We ran G0W0@ωB97X-D3(BJ)//ωB97X-D3(BJ) on gaseous MoCp(OH) (name: (cyclopentadienyl)(hydroxo)molybdenum) (remark: not checked against measurements) and found that its binding energy of occupied level 1 counted down from the HOMO, degenerate levels counted once is 6.0 eV, its binding energy of occupied level 2 counted down from the HOMO, degenerate levels counted once is 6.8 eV, its binding energy of occupied level 3 counted down from the HOMO, degenerate levels counted once is 6.9 eV, its binding energy of occupied level 4 counted down from the HOMO, degenerate levels counted once is 7.2 eV, its binding energy of occupied level 5 counted down from the HOMO, degenerate levels counted once is 9.5 eV and its binding energy of occupied level 6 counted down from the HOMO, degenerate levels counted once is 11.7 eV.

We ran r²SCAN on the tin–zinc complex (Sn_In–Zn_Ga) in CuAu-I ordered In₀.₅Ga₀.₅As (In and Ga in alternate (001) planes (the real alloy is mostly random), charge 0, atom: As with 1 Ga at 2.48 Å, 1 Zn at 2.51 Å, 1 Sn at 2.60 Å and 1 In at 2.63 Å, 2.5 Å from the defect) and found that its QTAIM atomic charge of As in the ground state is -0.67 e and its defect-induced change in the Bader charge on arsenic is 0.02 e.

We ran r2SCAN ΔSCF on the boron–beryllium complex (B_C–Be_Si) in 4H-silicon carbide (4H polytype, charge -1, on the C site with 4 Si at 1.89 Å and the Si site with 4 C at 1.89 to 1.90 Å, atom: B with 3 Si at 1.92 Å and 1 Be at 2.49 Å, part of the defect) (remark: such values missed their lab check, which had only other elements) and found that its B 1s BE shift referenced to the boron-on-silicon defect with charge -1 is -2.04 eV, its initial-state B 1s binding-energy shift with respect to the B_Si defect with charge -1 is -1.49 eV and its final-state component of the B 1s CLS (vs. B_Si with q = -1) is -0.55 eV.

When the aqueous cleavage of the Si-H bond of Si(SiH3)3-H (a cluster model of silicon) by water (1 further explicit water, in pure water, direct path with no adduct) is calculated with PBE0-D3(BJ)/SMD//B3LYP-D4 (remark: this method missed its lab check), the Gibbs energy change ΔG for forming the prereaction complex from the separated reactants at 25 °C is 19.2 kJ mol⁻¹, the relative Gibbs free energy of the TS for Si–O formation, Si–H cleavage and 2 H transfers at 25 °C (separated reactants = 0) is 163.4 kJ mol⁻¹ and the free energy of the product complex with respect to the isolated reactants at 25 °C is -14.1 kJ mol⁻¹.

We ran harmonic transition-state theory on rev-vdW-DF2 on SiHCl₃* dissociation to SiHCl₂* and Cl* on CH₃-precovered (8.8 nm⁻²), Si-terminated C54-TiSi₂(111) (periodic surface cell of 1.36 square nanometres) (remark: this method missed its lab check on clean surfaces' barriers; the surface itself rearranges; the layer rearranges into a higher form than its reference, and a lower one may exist; may include a further rebuilding of the surface; a lower path may have been missed; may be too fast, as any rise to the separated fragments isn't counted) and found that its base-10 logarithm of the forward reaction rate constant in s⁻¹ at 200 °C is -10.4, its base-10 logarithm of the forward reaction rate constant in s⁻¹ at 300 °C is -6.5, its base-10 logarithm of the forward reaction rate constant in s⁻¹ at 400 °C is -3.7 and its log10 of the unblocked reaction probability per gas-surface encounter at 300 °C (no blocking by the layer) is -19.6.

When a free-standing (101) film of 6 cation layers cut from tetragonal (P42/nmc) HfO2 (indexed on a 3.6 × 3.6 × 5.2 Å cell, with 2 H2O taken up on each face, doped with 1 Si for Hf per 45 Å² cell, dopants in the middle layers) is calculated with LDA on r2SCAN+rVV10 geometries (remark: not checked against measurements; sensitive to the arrangement of H; its sign can depend on which middle layer the dopants took), the doping-induced change in the vacuum-level step (face with the higher undoped vacuum level minus face with the lower) is -0.15 eV.

We ran ωB97M-V/SMD//B3LYP-D4 on the aqueous cleavage of the Si-O bond of Si(OH)3-OSiH3 (a cluster model of SiO2) by H3PO4 with H3O⁺ (3 further explicit waters, etchant at 1 mol/L, its parts already together, associative path) (remark: this method missed its lab check; a lower path may exist) and found that its effective activation Gibbs energy at 25 °C (maximum rise above the lowest preceding minimum, reactants included) is 75.4 kJ mol⁻¹ and its base-10 logarithm of the per-bond Eyring rate in s⁻¹ at 25 °C and a pre-associated etchant concentration of 1 mol L⁻¹ is -0.4.

When one impact of a neutral 15 eV Ar atom on unpassivated a-Al₂O₃ (at normal incidence, aim 0.1 Å from the highest Al, passing 0.10 Å from Al 0.5 Å beneath the top and 1.69 Å from O at the top, slab at T = 0 K) is calculated with r2SCAN molecular dynamics (remark: not checked against measurements; one trajectory, not a mean; a learned potential made the glass), the angle of emergence of the backscattered Ar from the normal is 51 deg and the angular deflection of the scattered argon from its initial direction is 129 deg.

We ran r2SCAN on r2SCAN+rVV10 geometries on a C atom (bonded to 3 H and C) of intact adsorbed acetic acid on bare, unpassivated (111) Cu₂O (surface concentration Γ = 0.81 nm⁻²) (remark: another termination may be more stable; the surface is metastable, as it has a lower form; includes a rearrangement of the slab) and found that its Q_Bader of C (ground state) is 0.03 e.

We ran ωB97M-V/SMD//B3LYP-D4 on water-induced Ge–Ge bond scission in the GeH₂(GeH₃)-GeH₃ cluster model of germanium in aqueous solution (no further explicit waters, etchant at 1 mol/L, direct path with no adduct) (remark: this method missed its lab check; ωB97M-V's barriers for Ge and SiGe are far above those from measured etch rates) and found that its effective activation Gibbs energy at 25 °C (maximum rise above the lowest preceding minimum, reactants included) is 197.8 kJ mol⁻¹ and its log10 of the per-bond transition state theory rate in s⁻¹ at 25 °C in pure H2O is -21.9.

When a C atom (in C10H9Ni; bonded to H, 2 C and Ni; one of 4 alike) of reacted NiCp2 (split into C10H9Ni (on Mo) and H (on Mo)) on clean Mo(110) (surface concentration Γ = 0.89 nm⁻²) is calculated with r2SCAN ΔSCF on r2SCAN+rVV10 geometries (remark: not checked against measurements; other products may be lower), the C 1s BE shift from C with 4 bonded H neighbors in CH₄ vapor (WF of the adsorbate-free surface added) is -2.11 eV, the initial-state C 1s binding energy shift (vs. C bound to 4 H in gaseous CH₄, work function of the adsorbate-free surface added) is 2.09 eV and the final-state (FS) term of the C 1s CLS (ref. C bound to 4 H in CH₄ gas, adsorbate-free surface WF added) is -4.20 eV.

When the step Al(CH₃)₂Cl* → Al(CH₃)Cl* + CH₃* on the θ phase of CuAl₂, (101) facet, Al/Cu-terminated is calculated with r2SCAN+rVV10//rev-vdW-DF2 (remark: the same calculation in rev-vdW-DF2 missed its lab check), the forward activation barrier from the adsorbed reactant is 0.47 eV and the transition-state energy relative to the gas-phase reactant is -1.02 eV.